Calculated properties

Compound  System  Method  Remark  Result
amine-functionalized monoclinic HfO₂(001) bearing 3.8 bridging NH₂ and 3.8 bridging OH groups per square nanometer  Cl atom (bonded to Hf, and to Hf of the surface; accepting an H bond from N; one of 2 alike) of intact adsorbed HfCl4, adsorbed at a surface density of 0.95 × 10¹⁴ per cm²  r²SCAN+rVV10  the surface is metastable, as it has a lower form  bond distance R(Cl–Hf) 2.46 angstrom; adsorbate–substrate bond distance d(Cl–Hf) 3.12 angstrom; acceptor···H separation in the H bond accepted from N–H 2.28 angstrom; height above the topmost non-hydrogen atom of the adsorbate-free surface 1.3 angstrom
Ga dangling bond with three N back-bonds and added NH₂ near the Si₃N₄ interface on the polar faces of GaN  interface 1 (Si₃N₄ on Ga-polar GaN(0001)), 0.6 Å into the GaN  HISS  one site in one model; shallow levels aren't counted; a lower structure may be missing; its depth differs with its charge  defect charge q stable over the whole GaN bandgap 0.00 e
bare AlN(10-10) surface  surface Al atom (bonded to 3 N, and to N of the adsorbate; level with the adsorbate-free surface's top heavy atom; one of 3 alike) beside the adsorbed product of the step Ti(NMe2)4 → Ti(NMe2)3* + NMe2*, adsorbed at a surface density of 1.08 × 10¹⁴ per cm²  HSE06 ΔSCF on r²SCAN+rVV10 geometries  its lab check passed, but had no case like this; the product may have lower forms  binding energy offset of the aluminum 2p3/2 photoemission peak from the substrate's own peak 0.39 eV
β-Si3N4(0001) with 6.0 NH2 and 6.0 NH per nm²  Mo atom (in a molecule with no bond to the surface; bonded to 4 N) of intact adsorbed Mo(NtBu)2(NMe2)2, coverage 0.67 per nm²  r²SCAN ΔSCF on r²SCAN+rVV10 geometries  not checked against measurements; less sure for a transition metal in a compound  core-level Mo 3d5/2 binding-energy shift (relative to Mo bonded to 4 N in gaseous Mo(NtBu)2(NMe2)2) -0.50 eV; initial-state part of the Mo 3d5/2 shift (relative to Mo bonded to 4 N in gaseous Mo(NtBu)2(NMe2)2) 0.21 eV; final-state (screening) part of the Mo 3d5/2 shift (relative to Mo bonded to 4 N in gaseous Mo(NtBu)2(NMe2)2) -0.71 eV
O vacancy near the SiO₂/Si₀.₇₅Ge₀.₂₅(001) interface, Si₀.₇₅Ge₀.₂₅ coherently strained to Si  0.9 Å into the Si0.75Ge0.25 from interface 1, total charge 0, reaction: among the atoms of Si-Si + NH3, a step that breaks N-H and forms Si-H  HSE06  one path at one site in one model; a more direct path may be much lower; not checked against measurements  forward energy barrier 0.49 eV; activation energy of the reverse reaction 0.83 eV
the aqueous conversion of [Hf(C2H4NO2)(C2H5NO2)(OH)(H2O)3]²⁺ (pentagonal bipyramidal, singlet, ligand bound by 1 amine N and 2 carboxyl O, protonated at amine N) to [Hf(C2H5NO2)2(OH)2(H2O)2]²⁺ (pentagonal bipyramidal, singlet, ligand bound by 3 carboxyl O, protonated at amine N ×2)  balanced by liquid water; ligand, in any protonation state: glycinate  r²SCAN-D4/SMD//B3LYP-D4 with no outer waters  not checked against measurements  standard Gibbs energy change (ΔG°, 25 °C) -7.6 kJ mol⁻¹
α-cristobalite SiO2(101) with 4.9 single silanols per nm²  reaction O-SiCl3* + OH → O-SiCl2(OH)* + Cl (ligand's substitution by a radical; following O-H* + SiCl4 → O-SiCl3* + HCl; the grafted Si is bonded to one O of the surface), 1.63 nm² cell  r²SCAN+rVV10  not checked against measurements; a barrierless path may exist; a lower path may exist  forward barrier from the adsorbed state 0.04 eV; transition-state energy relative to the separated reactants -0.11 eV; reverse activation energy relative to the adsorbed products 1.19 eV; overall barrier for reaction and desorption, taken as the largest uphill energy difference from any earlier to any later state 0.40 eV
gaseous GaCl3(SMe2)  name: trichloro(dimethyl sulfide)gallium  G0W0@ωB97X-D3(BJ)//ωB97X-D3(BJ)  not checked against measurements  binding energy of occupied level 14, counted from the highest, with levels of like energy grouped 24.1 eV; binding energy of occupied level 15, counted from the highest, with levels of like energy grouped 24.2 eV; binding energy of occupied level 16, counted from the highest, with levels of like energy grouped 24.7 eV; binding energy of occupied level 17, counted from the highest, with levels of like energy grouped 26.9 eV; binding energy of occupied level 18, counted from the highest, with levels of like energy grouped 27.1 eV; binding energy of occupied level 19, counted from the highest, with levels of like energy grouped 27.1 eV
polar orthorhombic (Pca21) Hf₀.₅Zr₀.₅O₂ with Ge on 6.25% of the cation sites and Ce on 6.25% of the cation sites  zero pressure, one Hf₁₄Zr₁₄Ge₂Ce₂O₆₄ SQS  r²SCAN+rVV10  -  effective coordination number of Ge 5.6; mean bond length at Ge sites 1.930 angstrom; effective coordination number of Hf 6.6; mean bond length at Hf sites 2.124 angstrom; effective coordination number of Zr 6.5; mean bond length at Zr sites 2.137 angstrom
H_i close to the Ge(111)–GeO₂ boundary  host a-GeO₂, depth from interface 1: 2.2 Å, bonded neighbors: 1 O at q = +1, 1 O at q = -1  HISS  one site in one model; a metastable level in HSE06; the H stays a proton, with its electrons on the stack's own atoms; the same calculation in HSE06 missed its lab check  (0/-1) charge transition level above the Ge VBM 0.81 eV
Ag diffusion along the coincidence interface of Cu(111) with N-terminated wurtzite AlN(000-1)  13:9 coincidence cell, rotation angle 13.9°, AlN strained by -2.2% and -2.2%  RPBE  the same calculation in r2SCAN missed its lab check; an idealized interface; the cell's two interfaces act on each other across the thin layer  segregation energy relative to the most stable site in bulk Cu (negative = favourable) -0.28 eV
amorphous ternary oxide containing indium and gallium in a mole ratio of 1 to 5  O atom (bonded to 3 Ga; 2.50 Å from the defect) at an O vacancy holding two H (charge +2; as one H on metal and a hydroxyl; the missing O was bonded to 3 Ga; nearest metals Ga at 1.8 Å, Ga at 2.1 Å, Ga at 2.1 Å, Ga at 3.1 Å and Ga at 3.6 Å)  LAK on r²SCAN geometries  such values missed their lab check; a learned potential made the glass  C_Q(¹⁷O) 4.92 MHz
diamond(111), with one H on each top C atom, after replacing 13.7 H per nm² by Cl  removal of one surface atom as CCl(g), lateral cell area of 0.88 nm²  RPBE//r²SCAN+rVV10  not checked against measurements; an upper bound; its electronic state is in doubt; this coverage is unstable against its neighbours, or a lower structure was missed  lowest removal energy found among the sites, with any ligands supplied by the surface 4.10 eV
reaction Sc(CH3NC(CH3)NCH2)Cp2* → ScCp2* + CH3NC(CH3)NCH2* on Sc/Si-terminated ScSi(010) (axes c < a < b)  -  harmonic transition-state theory on optB88-vdW//rev-vdW-DF2  the same calculation in rev-vdW-DF2 missed its lab check on barriers; only an estimate, as no saddle converged  log10 kb (s⁻¹ per site, unit coverages) at 300 °C 5.6
HfN(100) + 7.4 F/nm² (adsorbed on the bare surface)  removal of one surface atom as NF3(g), lateral cell area of 0.81 nm²  rev-vdW-DF2//r²SCAN+rVV10  not checked against measurements; an upper bound; r2SCAN+rVV10's magnetism here may be an artefact  lowest removal energy found among the sites, with any ligands supplied by the surface 16.39 eV
non-crystalline In–Ga–Zn oxide with [In]:[Ga]:[Zn] = 5:1:3  In atom (neighbours O at 2.03, 2.09, 2.12 and 2.39 Å; H at 1.80 Å; nearest metal Zn at 3.25 Å; 1.8 Å from the defect) at an O vacancy holding two H (charge 0; as two H on metals; the missing O was bonded to 2 In, 1 Ga and 1 Zn; nearest metals Zn at 2.1 Å, Ga at 2.1 Å, In at 2.2 Å, In at 2.3 Å and In at 3.4 Å)  r²SCAN ΔSCF  not checked against measurements; a learned potential made the glass  In 3d binding energy relative to the average for indium in the defect-free film -0.38 eV